DFT results

1. wurtz-stannite Ag2ZnSiS4 (010) surface, 13.8 Å thick: r2SCAN ionization potential 5.50 eV
2. Fe13Co2Pt (P4/mmm, #123): r2SCAN density of states within about 0.4 eV of the Fermi level 0.475 states/eV per atom, spin polarisation near the Fermi level -45.87 %, largest spin moment on one atom 2.924 μB
3. Zr3MoAl2N2 (P3m1), Hf substituting for Zr (site 1 of 3), 1 in 12: r2SCAN+SOC density of states within about 0.4 eV of the Fermi level 0.414 states/eV per atom
4. CrRu3 (11-20) surface (P-6m2, #187), 8.0 Å thick: HSE06 calculated band gap 0.00 eV
5. V3Mo4 (I4/mmm, #139): PBEsol bulk modulus 249 GPa
6. Cu2Cr3SbSe8 (R-3m), neutral H interstitial, 28-atom cell: PBEsol largest shift of a host atom 0.254 Å
7. Mo2RhNi (Pmmm), (110) surface, 6.6 Å film: HSE06 work function 4.96 eV
8. BeHg2Te3 (P3m1, #156): HSE06 (remark: doubtful) calculated widest gap near the Fermi level 0.488 eV
9. ScPt2In (P4/mmm), (110) surface, 21.9 Å film: r2SCAN+SOC surface energy 0.91 J/m2
10. WPtAu (100) surface (P4/nmm, #129), 4.2 Å thick: TM (remark: doubtful) density of states within about 0.2 eV of the Fermi level 0.726 states/eV per atom
11. NiGeO3 (0001) surface (R-3, #148), 18.2 Å thick: N12 electron affinity 4.49 eV
12. TiAg, (101) thin film, thickness of about 14 Å, with substitution of the outermost Ag by Cu: r2SCAN work function 4.19 eV